DFT-LDA gives trigonal C<sub>3</sub>TaWZr [P-3m1] (P-3m1 ordering, 0% unlike pairs) a near-Fermi-level density of states (DOS, window half-width ≈ 0.4 eV) of 0.330 states/eV per atom.